Computed values

Calculations on Co₃RuAg₆Cu₆ (space group Pm) with MACE-MPA-0 (machine-learned potential) yield a transverse speed of sound in a polycrystal of 2.136 km/s and an elastic Debye temperature of 293.6 K.
Calculations on Li₂Si₃GeAs₆ (space group P1) with PET-MAD-S 1.6 (machine-learned potential) yield a transverse speed of sound in a polycrystal of 2.683 km/s and an elastic Debye temperature of 317.3 K.